| compound | symmetry | case | theory | remark | result |
|---|---|---|---|---|---|
| zinc-blende gallium(III) phosphide | F4̄3m | Mn_Ga, μ_tot(q = 0) = 4 μB, μ_tot(q = -1) = 5 μB | r2SCAN meta-GGA | from an extrapolated curve; such barriers missed their lab check, and real ones can be far lower | classical capture barrier from the configuration-coordinate curves (hole capture at charge -1) 0.16 eV |
| monoclinic hafnium dioxide | P2₁/c | Sr_Hf-Vac_O complex, 3-fold Hf-coordinated O site, mean distance 2.08 Å, total magnetic moment 0 μB for q = 0 and 1 μB for q = -1 | r2SCAN meta-GGA | the host also self-traps holes; such barriers missed their lab check, and real ones can be far lower | classical capture barrier from the configuration-coordinate curves (hole capture at charge -1) 1.42 eV; Marcus capture barrier (hole capture at charge -1) 1.06 eV |
| alpha-quartz silicon dioxide | P3₂21 | As_Si-Zr_Si complex, μ_tot(q = 0) = 1 μB, μ_tot(q = -1) = 0 μB | HSE06 hybrid DFT | one charge is never the lowest (negative U); from an extrapolated curve; such barriers missed their lab check, and real ones can be far lower | classical capture barrier from the configuration-coordinate curves (hole capture at charge -1) 1.02 eV |
| alpha-Al2O3 | R-3c | Sn on Al's site, net spin 0 μB at charge +1 and 1 μB at charge 0 | HISS | one charge is never the lowest (negative U); from an extrapolated curve; such barriers missed their lab check, and real ones can be far lower | classical capture barrier from the configuration-coordinate curves (electron capture at charge +1) 0.05 eV |
| wurtzite GaN | P63mc | Be on Ga's site next to Mg on Ga's site, net spin 0 μB at charge 0 and 1 μB at charge -1 | HISS | one charge is never the lowest (negative U); the spin is unsure; the carrier changes its orbital on the way; one vibration describes it poorly; such barriers missed their lab check, and real ones can be far lower | classical capture barrier from the configuration-coordinate curves (hole capture at charge -1) 0.67 eV |
| wurtzite ZnO | P63mc | Ga on Zn's site next to a vacancy of O, net spin 0 μB at charge +3 and 1 μB at charge +2, in a metastable form at charge +2 | r2SCAN meta-GGA | one charge is never the lowest (negative U); the pair isn't bound at some charges; from an extrapolated curve; such barriers missed their lab check, and real ones can be far lower | classical capture barrier from the configuration-coordinate curves (electron capture at charge +3) 0.04 eV; Marcus capture barrier (electron capture at charge +3) 0.07 eV; Marcus capture barrier (hole capture at charge +2) 0.00 eV |
| 3C-silicon carbide | F4̄3m | Nᵢ, μ_tot(q = +1) = 0 μB, μ_tot(q = 0) = 1 μB | r2SCAN meta-GGA | the spin is unsure; a lower electronic state was found; such barriers missed their lab check, and real ones can be far lower | classical capture barrier from the configuration-coordinate curves (electron capture at charge +1) 0.18 eV; Marcus capture barrier (electron capture at charge +1) 0.23 eV; classical capture barrier from the configuration-coordinate curves (hole capture at charge 0) 0.11 eV; Marcus capture barrier (hole capture at charge 0) 0.06 eV |
| ZrSiO₄ (zirconium orthosilicate) | I4₁/amd | Hᵢ, μ_tot(q = +1) = 0 μB, μ_tot(q = 0) = 1 μB | HISS | one charge is never the lowest (negative U); from an extrapolated curve; such barriers missed their lab check, and real ones can be far lower | classical capture barrier from the configuration-coordinate curves (electron capture at charge +1) 0.00 eV |
| monoclinic zirconium oxide | P2₁/c | Ba_Zr, μ_tot(q = +2) = 2 μB, μ_tot(q = +1) = 1 μB | HISS | the same atoms are lower as another defect; the host also self-traps holes; from an extrapolated curve; such barriers missed their lab check, and real ones can be far lower | classical capture barrier from the configuration-coordinate curves (hole capture at charge +1) 0.02 eV; Marcus capture barrier (hole capture at charge +1) 0.03 eV |
| bixbyite indium sesquioxide | Ia3̄ | Re_In, 6-fold O-coordinated In site, mean distance 2.19 Å, total magnetic moment 0 μB for q = +4 and 1 μB for q = +3 | r2SCAN meta-GGA | the host also self-traps holes; such barriers missed their lab check, and real ones can be far lower | classical capture barrier from the configuration-coordinate curves (hole capture at charge +3) 0.10 eV; Marcus capture barrier (hole capture at charge +3) 0.10 eV |
| diamond cubic silicon | - | Au_Si-Siᵢ complex, μ_tot(q = +1) = 0 μB, μ_tot(q = 0) = 1 μB | HISS | it has rearranged away from the named sites; one charge is never the lowest (negative U); one vibration describes it poorly; from an extrapolated curve; such barriers missed their lab check, and real ones can be far lower | classical capture barrier from the configuration-coordinate curves (electron capture at charge +1) 0.00 eV; Marcus capture barrier (electron capture at charge +1) 0.00 eV |
| anatase titania | - | Fe_Ti, μ_tot(q = 0) = 4 μB, μ_tot(q = -1) = 5 μB | HSE06 hybrid DFT | the host also self-traps holes; such barriers missed their lab check, and real ones can be far lower | classical capture barrier from the configuration-coordinate curves (hole capture at charge -1) 0.00 eV; Marcus capture barrier (hole capture at charge -1) 0.00 eV |